Calculated properties

SCAN predicts that magnesium chloride (P42/mnm, No. 136) ((001) in-plane biaxial strain of -1%) has a calculated energy gap of 5.6 eV. As measured, unstrained MgCl2 (R-3m) has a band gap of 9.2 eV.

DFT-PBEsol gives HfZr2NbO8 (Pmm2, No. 25) (under uniaxial strain of -3% in the [100] direction) a calculated energy gap of 0.0 eV.

DFT-PBEsol predicts that PtAgCu2 (P2, No. 3) has a calculated energy gap of 0.0 eV.

HSE06@PBE gives CdB2HfO6 (R-3, No. 148) ((0001) in-plane biaxial strain of +1.6%) a calculated energy gap of 5.6 eV.

DFT-PBE gives thallium bismuth sulfide (R-3m, No. 166) a calculated energy gap of 0.4 eV. Experimentally, TlBiS2 (R-3m) has a band gap of 0.4 eV.

mBJ predicts that Ba2ScNbO6 (P4/mmm, No. 123) has a calculated energy gap of 1.3 eV.

GW (G0W0@PBE) gives 3C-gallium phosphide a calculated energy gap of 2.2 eV. When it is measured, the band gap is 2.26 eV (cubic, 300 K).

DFT (LDA) gives Pt3Hg3ZnSn (Pmm2, No. 25) a calculated energy gap of 0.0 eV.

PBE0@PBE predicts that ZrO2 (Pca21) has a calculated energy gap of 6.6 eV. Experiment gives ZrO2 (phase not stated) a band gap of 5.8 eV (gate oxide).

GW (G0W0@PBE) gives CaPbZr2O6 (Amm2, No. 38) a calculated energy gap of 4.3 eV.

HSE06@PBE gives InAlSe3 (R-3, No. 148) a calculated energy gap of 0.8 eV.

AM05 predicts that ZrSn3S8 (R-3m, No. 166) has a calculated energy gap of 0.6 eV.

HSE06@PBE predicts that CaZn3Se4 (Amm2, No. 38) has a calculated energy gap of 2.2 eV.

HSE06@PBE gives AgInSeS (I212121, No. 24) ((010) in-plane biaxial strain of +1%) a calculated energy gap of 1.0 eV.

PW91 gives NiCu2Hg (P4/mmm, No. 123) a calculated energy gap of 0.0 eV.

WC predicts that SnS2 (Fd-3m) (+1% uniaxial strain along [110]) has a calculated energy gap of 1.1 eV. Measurements on unstrained SnS2 (CdI2 type, berndtite, P-3m1) find a band gap of 2.2 eV.